First-principles data

With r2SCAN+SOC, we obtain for Al2 As4 Ga3 In1 P2 [P1] (remark: doubtful: it includes the strain energy of another functional's geometry) an excess enthalpy over a mechanical mixture of Cm Ga2AlPAs2 and Cm In2AlPAs2 of 9.834 meV atom⁻¹.